The (311) surface of half-Heusler ScAuSn (F-43m) (ending in half a plane of Au over Sn) was studied in DFT (r2SCAN), where its electron work function equals 4.26 eV. rhombohedral Cd3 Cl8 Ge1 (R-3m, no. 166) was studied in r2SCAN+rVV10, where its out-of-plane distance between a layer's outermost nuclei equals 2.92 Å, its relaxation strain of the exfoliated layer equals -0.3 %, its bulk interlayer spacing equals 5.82 Å and its closest interlayer contact distance equals 3.66 Å. N substituting for O next to an O vacancy in rutile SnO2 (P42/mnm, no. 136) was studied in hybrid DFT (HSE06), where its total spin moment for q = +2 equals 1 Bohr magnetons and its total spin moment for q = +1 equals 0 Bohr magnetons. Si-vacancy-assisted migration of Si-site As in diamond-cubic Si (charge state 0, unpaired electrons: 1) was studied in DFT (r2SCAN), where its migration energy (E_m) for three-dimensional transport equals 1.13 eV and its highest transition state energy for dopant hopping equals 1.09 eV. Within DFT (r2SCAN), rhodium dissolved at low concentration in cubic ordered W0.875Mo0.125 (Im-3m, no. 229) (remark: it replaces Mo) is found to have a solution enthalpy at the solid solubility limit of 1.32 eV, a solute relaxation volume of -1.5 Å³ per solute atom and a strongest solute–vacancy binding energy among neighboring sites of 0.47 eV. Within hybrid DFT (HSE06), tetragonal Ba2 Ca1 O6 W1(001) (I4/m, no. 87) (O termination above 2 Ba, from the bulk band edges) is found to have an EA of 0.91 eV. Within r2SCAN+rVV10, rhombohedral N1 Sr2 (R-3m, no. 166) is found to have a Sr–N nearest-neighbor distance of 2.59 Å. triclinic F1 Mn1 O4 P1(10-1) (P-1, no. 2) (O termination above PO, from the bulk band edges) was studied in r2SCAN+U, where its ionization potential (IP) equals 8.36 eV. Within r2SCAN+rVV10, tetragonal Nb1 O10 V3(102) (P-4m2, no. 115) (O termination above O (out of VO3), half a layer of O, NbO2 (out of NbO3), V (out of VO) and O, from the bulk band edges) is found to have an ionization potential (IP) of 8.45 eV. monoclinic B1 Co2 Nb1(011) (P21/c, no. 14) (Co termination above B) was studied in DFT (r2SCAN), where its electron work function equals 4.59 eV. A randomly substituted solid solution of Al1.25As0.75O3 (R-3c, no. 167) was studied in DFT (r2SCAN) (remark: The cell didn't keep the structure that is given, since its atoms moved up to 2.1 Å from their sites, so its values are those of a distorted form; The semilocal gap was 0.09 eV narrower at other k-points than at the end members' valleys, so the gap is too wide by about that), where its alloy mixing energy E_mix equals 156.7 meV atom⁻¹, its interaction parameter Ω equals 1.671 eV per shared site, its crystallographic density D_x equals 3.84 g/cm3 and its (V − V_Vegard)/V_Vegard equals -0.1 %. Within DFT (r2SCAN), Sr2MnReO6 double perovskite is found to have a site-projected magnetic moment of Mn of 3.87 Bohr magnetons and a site-projected magnetic moment of Re of -0.40 Bohr magnetons.